DFT results

At the LDA on r2SCAN+rVV10 geometries level, a free-standing (001) film of 6 cation layers cut from polar orthorhombic (Pca21) HfO2 (polar axis c, 1×2 cell, with 2 × (OH⁻ added on the positive face and H⁺ added on the negative face), doped with 2 Al for Hf and 1 O vacancy per 52 Å² cell, dopants in the outermost cation layer at the polarization's positive face) (remark: not checked against measurements; includes a lasting rearrangement of the host) shows a solution energy (taking up corundum and giving off monoclinic HfO2) of 0.292 eV per Al.